First-principles data

Formula; System; Functional; Remark; Result
layer of adsorbed CO on β-Mo2N(001) with mixed Mo/N termination; surface cell area 1.08 nm²; r²SCAN+rVV10//rev-vdW-DF2; not checked against measurements; "mean adsorption energy per adsorbate (negative if bound) (0.9 per nm²) -2.15 eV; mean adsorption energy per adsorbate (negative if bound) (3.7 per nm²) -2.09 eV; mean adsorption energy per adsorbate (negative if bound) (5.6 per nm²) -1.93 eV; mean adsorption energy per adsorbate (negative if bound) (9.3 per nm²) -1.72 eV; mean adsorption energy per adsorbate (negative if bound) (11.1 per nm²) -1.65 eV; mean adsorption energy per adsorbate (negative if bound) (12.0 per nm²) -1.55 eV"
an adlayer of C2H4 on Rh(211); 1.07 nm² cell; rev-vdW-DF2; a forced packing, past saturation; mean adsorption energy per adsorbate (negative if bound) (7.5 per nm²) -0.80 eV
C6H5C2H5 adlayer on Mo(111); 1.55 nm² cell, PhEt: ethylbenzene; optB88-vdW//rev-vdW-DF2; "not checked against measurements; lies above a mixture of thinner and denser layers in rev-vdW-DF2"; mean adsorption energy per adsorbate (negative if bound) (1.3 per nm²) -1.94 eV
an adlayer of NO on Al-terminated γ-TiAl(110); 1.37 nm² cell; RPBE//rev-vdW-DF2; "not checked against measurements; at best metastable in rev-vdW-DF2; a structure isn't fully relaxed"; mean adsorption energy per adsorbate (negative if bound) (11.0 per nm²) -1.89 eV
C6H6* adlayer on Mo–Si-terminated tetragonal MoSi2(110); surface cell area 1.61 nm²; rev-vdW-DF2; not checked against measurements; "mean adsorption energy per adsorbate (negative if bound) (0.6 per nm²) -0.78 eV; mean adsorption energy per adsorbate (negative if bound) (1.2 per nm²) -0.77 eV; mean adsorption energy per adsorbate (negative if bound) (1.9 per nm²) -0.76 eV; mean adsorption energy per adsorbate (negative if bound) (2.5 per nm²) -0.70 eV; mean adsorption energy per adsorbate (negative if bound) (3.1 per nm²) -0.67 eV; mean adsorption energy per adsorbate (negative if bound) (3.7 per nm²) -0.62 eV"
NO/C54-TiSi2(131) adlayer (Si/Ti-terminated substrate, axes a < b < c); surface cell area 1.11 nm²; optB88-vdW//rev-vdW-DF2; "not checked against measurements; the surface itself rearranges; at best metastable in rev-vdW-DF2"; "mean adsorption energy per adsorbate (negative if bound) (7.2 per nm²) -2.80 eV; mean adsorption energy per adsorbate (negative if bound) (8.1 per nm²) -2.66 eV"
an adlayer of chd on Al-terminated RuAl(100); 1.07 nm² cell, chd: 1,3-cyclohexadiene; rev-vdW-DF2; "not checked against measurements; a forced packing, past saturation"; mean adsorption energy per adsorbate (negative if bound) (3.7 per nm²) -0.93 eV
an adlayer of cod on Ir(211); 1.82 nm² cell, cod: 1,5-cyclooctadiene; optB88-vdW//rev-vdW-DF2; not checked against measurements; "mean adsorption energy per adsorbate (negative if bound) (0.5 per nm²) -3.19 eV; mean adsorption energy per adsorbate (negative if bound) (1.1 per nm²) -3.17 eV; mean adsorption energy per adsorbate (negative if bound) (1.6 per nm²) -2.92 eV; mean adsorption energy per adsorbate (negative if bound) (2.2 per nm²) -2.77 eV; mean adsorption energy per adsorbate (negative if bound) (2.7 per nm²) -2.35 eV; mean adsorption energy per adsorbate (negative if bound) (3.3 per nm²) -2.11 eV"
PF3 adlayer on the Si-terminated CoSi2(111) surface; surface cell area 1.12 nm²; rev-vdW-DF2; "not checked against measurements; at best metastable in rev-vdW-DF2"; mean adsorption energy per adsorbate (negative if bound) (5.4 per nm²) -0.51 eV
(110) facet of RhAl, Al/Rh-terminated, with adsorbed NH3; surface cell area 1.01 nm²; rev-vdW-DF2; "not checked against measurements; at best metastable in rev-vdW-DF2"; mean adsorption energy per adsorbate (negative if bound) (5.9 per nm²) -0.52 eV
an adlayer of CO on Al-terminated θ-CuAl2(001); 1.46 nm² cell; optB88-vdW//rev-vdW-DF2; not checked against measurements; mean adsorption energy per adsorbate (negative if bound) (0.7 per nm²) -0.87 eV
CO overlayer on Ni(111); surface cell area 0.85 nm²; rev-vdW-DF2; "not checked against measurements; a forced packing, past saturation"; mean adsorption energy per adsorbate (negative if bound) (15.3 per nm²) -1.41 eV
adlayer of tmeda on Al/Co-terminated CoAl(110); 1.6 nm² cell, tmeda: tetramethylethylenediamine; optB88-vdW//rev-vdW-DF2; not checked against measurements; "mean adsorption energy per adsorbate (negative if bound) (0.6 per nm²) -1.56 eV; mean adsorption energy per adsorbate (negative if bound) (1.3 per nm²) -1.45 eV; mean adsorption energy per adsorbate (negative if bound) (1.9 per nm²) -1.23 eV"
(110) facet of NiAl, Al/Ni-terminated, with adsorbed CO; surface cell area 0.94 nm²; optB88-vdW//rev-vdW-DF2; not checked against measurements; mean adsorption energy per adsorbate (negative if bound) (12.8 per nm²) -0.91 eV
(100) facet of HfN, Hf/N-terminated, with adsorbed CH3; surface cell area 1.03 nm²; r²SCAN+rVV10//rev-vdW-DF2; "not checked against measurements; the surface itself rearranges; a forced packing, past saturation; the program warned about an electronic state"; mean adsorption energy per adsorbate (negative if bound) (12.7 per nm²) -1.39 eV
CO overlayer on Ru(10-11); surface cell area 0.93 nm²; r²SCAN+rVV10//rev-vdW-DF2; a forced packing, past saturation; mean adsorption energy per adsorbate (negative if bound) (16.2 per nm²) -1.55 eV
an adlayer of tmeda on Co(0001); 1.33 nm² cell, tmeda: tetramethylethylenediamine; optB88-vdW//rev-vdW-DF2; not checked against measurements; "mean adsorption energy per adsorbate (negative if bound) (0.8 per nm²) -1.64 eV; mean adsorption energy per adsorbate (negative if bound) (1.5 per nm²) -1.48 eV; mean adsorption energy per adsorbate (negative if bound) (2.3 per nm²) -1.29 eV; mean adsorption energy per adsorbate (negative if bound) (3.0 per nm²) -1.15 eV"
CO overlayer on δ-Ni2Si(100) with Ni termination (Miller indices for b < a < c); surface cell area 1.05 nm²; RPBE//rev-vdW-DF2; "not checked against measurements; the surface itself rearranges; a forced packing, past saturation"; "mean adsorption energy per adsorbate (negative if bound) (13.4 per nm²) -0.28 eV; mean adsorption energy per adsorbate (negative if bound) (14.3 per nm²) -0.16 eV"
(110) facet of IrAl, Al/Ir-terminated, with adsorbed NO; surface cell area 1.02 nm²; optB88-vdW//rev-vdW-DF2; "not checked against measurements; at best metastable in rev-vdW-DF2"; mean adsorption energy per adsorbate (negative if bound) (13.7 per nm²) -1.18 eV
adlayer of tmeda on Ni/Si-terminated NiSi(010) (axes b < a < c); 1.16 nm² cell, tmeda: tetramethylethylenediamine; optB88-vdW//rev-vdW-DF2; not checked against measurements; "mean adsorption energy per adsorbate (negative if bound) (1.7 per nm²) -1.23 eV; mean adsorption energy per adsorbate (negative if bound) (2.6 per nm²) -1.18 eV"
CH3 adlayer on the Si-terminated NbSi2(10-12) surface; surface cell area 1.53 nm²; RPBE//rev-vdW-DF2; not checked against measurements; "mean adsorption energy per adsorbate (negative if bound) (0.7 per nm²) -2.03 eV; mean adsorption energy per adsorbate (negative if bound) (2.6 per nm²) -1.98 eV; mean adsorption energy per adsorbate (negative if bound) (3.9 per nm²) -1.97 eV; mean adsorption energy per adsorbate (negative if bound) (5.2 per nm²) -1.96 eV"